First-principles data

2H-MoSe2, Al-on-Mo substitution, doped at 1 in 8, biaxially strained by +3% in the (0001) plane by DFT (LDA) (remark: doubtful: it includes the strain energy of another functional's geometry) -> substitution energy E_sub 2.4 eV
CdMgTe2 (P3m1), Cl-on-Te substitution (next to 1 Cd and 3 Mg), 1 out of 18 by DFT-PBE -> substitution energy E_sub 0.2 eV
La3Sn4 (P2_1/m), Ge-on-Sn substitution (next to 7 La and 2 Sn), 1 out of 16 by DFT (LDA) (remark: doubtful: it includes the strain energy of another functional's geometry) -> substitution energy E_sub 0.0 eV
Pt (Fm-3m), substitutional Pd, 1 out of 27 by DFT (r2SCAN) -> substitution energy E_sub -0.1 eV
α-Mg3Bi2 (P-3m1), Sb substituting for Mg (6-fold site), 1 in 18 by DFT (LDA) (remark: doubtful: it includes the strain energy of another functional's geometry) -> substitution energy E_sub 1.2 eV
GeSi3 (P2/m), Al substituting for Si (next to 1 Ge and 3 Si), 1 in 24 by DFT (LDA) -> substitution energy E_sub 0.8 eV
Ca3PbF8 (Cmmm), S substituting for F (next to 3 Ca, 6 F and 1 Pb), 1 in 16 by DFT-PBE -> substitution energy E_sub 6.1 eV
FeNi3 (I4/mmm), Mn-on-Fe substitution, 1 out of 8 by SevenNet-0 (machine-learned potential) -> substitution energy E_sub 0.1 eV